With PBEsol, we obtain for a neutral silicon monovacancy in SiGe in Iba2 (32-atom simulation cell, Si-rich chemical potentials) a formation energy of 1.2 eV. With LDA, we obtain for a neutral fluorine monovacancy in B1 RbF (32-atom simulation cell, Rb-rich chemical potentials) (remark: doubtful: it includes the strain energy of another functional's geometry) a formation energy of 0.4 eV. With PBE, we obtain for a neutral silicon antisite on the germanium site in Co<sub>4</sub>GeSi<sub>3</sub> in R3 (32-atom supercell, referenced to the pure elements) (remark: doubtful: it includes the strain energy of another functional's geometry) a formation energy of -1.1 eV. Calculations on a neutral native tellurium interstitial in WSeTe in P6<sub>3</sub>mc (24-atom supercell, referenced to the pure elements) with LAK (remark: doubtful: it includes the strain energy of another functional's geometry) yield a formation energy of 5.6 eV.